DFT results

Crystal	Case	Functional	Remark	C_Q (e²qQ/h) of ⁷¹Ga [MHz]
amorphous InGaZnO4 of low density (4.75 g/cm³)	Ga atom (bonded to 4 O; to 5 O without the defect; 2.18 Å from the defect) at an O vacancy holding one H (charge +1; as H on metal; the missing O was bonded to 1 In, 1 Ga and 2 Zn; nearest metals Zn at 1.7 Å, Zn at 1.9 Å, Ga at 2.2 Å, In at 2.5 Å and Zn at 3.1 Å)	HSE06 on r2SCAN geometries	such values missed their lab check; a learned potential made the glass	33.0